{"formula": "CdSnxSi1−xP2 (x = 0.9)", "sg": "I-42d", "case": "random solid solution", "xc": "HSE06", "theoretical band gap bowing parameter [eV]": 0.57}
{"formula": "BiAsTe3", "sg": "R-3m", "case": "random solid solution", "xc": "HSE06", "theoretical band gap bowing parameter [eV]": 0.28}
{"formula": "(InxLa1−x)2O3 (x = 0.896)", "sg": "Ia-3", "case": "random solid solution", "xc": "HSE06", "theoretical band gap bowing parameter [eV]": 1.09}
{"formula": "CuGaxB1−xSe2 (x = 0.5)", "sg": "I-42d", "case": "random solid solution", "xc": "HSE06", "theoretical band gap bowing parameter [eV]": 1.07}
{"formula": "ZnSnxSi1−xP2 (x = 0.375)", "sg": "I-42d", "case": "random solid solution", "xc": "HSE06", "theoretical band gap bowing parameter [eV]": 0.13}
{"formula": "SrZrxHf1−xO3 (x = 0.5)", "sg": "Pnma", "case": "random solid solution", "xc": "HSE06", "theoretical band gap bowing parameter [eV]": 0.23}
{"formula": "CdGexSi1−xP2 (x = 0.375)", "sg": "I-42d", "case": "random solid solution", "xc": "HSE06", "theoretical band gap bowing parameter [eV]": 0.07}
{"formula": "SnSe1−xTex (x = 0.9)", "sg": "Pnma", "case": "random solid solution", "xc": "HSE06", "theoretical band gap bowing parameter [eV]": -0.23}
{"formula": "CdxZn1−xGeP2 (x = 0.625)", "sg": "I-42d", "case": "random solid solution", "xc": "HSE06", "theoretical band gap bowing parameter [eV]": 0.46}
{"formula": "CdxMg1−xSiAs2 (x = 0.5)", "sg": "I-42d", "case": "random solid solution", "xc": "HSE06", "theoretical band gap bowing parameter [eV]": 0.10}
{"formula": "CuInxB1−xSe2 (x = 0.125)", "sg": "I-42d", "case": "random solid solution", "xc": "HSE06", "theoretical band gap bowing parameter [eV]": 0.40}
{"formula": "CdxMg1−xSiAs2 (x = 0.75)", "sg": "I-42d", "case": "random solid solution", "xc": "HSE06", "theoretical band gap bowing parameter [eV]": 0.13}
{"formula": "CdSnxSi1−xP2 (x = 0.5)", "sg": "I-42d", "case": "random solid solution", "xc": "HSE06", "theoretical band gap bowing parameter [eV]": 0.70}
{"formula": "ZnSnxSi1−xP2 (x = 0.125)", "sg": "I-42d", "case": "random solid solution", "xc": "HSE06", "theoretical band gap bowing parameter [eV]": 0.35}
{"formula": "CuAlxB1−xSe2 (x = 0.107)", "sg": "I-42d", "case": "random solid solution", "xc": "HSE06", "theoretical band gap bowing parameter [eV]": -0.05}